La5Mo2O12 (C2); r²SCAN+U; free path beyond which half of the heat is carried at 300 K by the Boltzmann equation in r2SCAN+U: 43.9 nm; share of the heat-carrying phonons' scattering that is by four-phonon collisions at 300 K by the Boltzmann equation in r2SCAN+U: 4.5 %
Ni9O14 (P-1); r²SCAN+U; free path beyond which half of the heat is carried at 300 K by the Boltzmann equation in r2SCAN+U: 85.4 nm; share of the heat-carrying phonons' scattering that is by four-phonon collisions at 300 K by the Boltzmann equation in r2SCAN+U: 3.2 %
MoBO3 (Cmcm); r²SCAN+U; free path beyond which half of the heat is carried at 300 K by the Boltzmann equation in r2SCAN+U: 70.6 nm; share of the heat-carrying phonons' scattering that is by four-phonon collisions at 300 K by the Boltzmann equation in r2SCAN+U: 5.9 %
NiB4O7 (Ama2); r²SCAN+U; free path beyond which half of the heat is carried at 300 K by the Boltzmann equation in r2SCAN+U: 112.9 nm; share of the heat-carrying phonons' scattering that is by four-phonon collisions at 300 K by the Boltzmann equation in r2SCAN+U: 4.0 %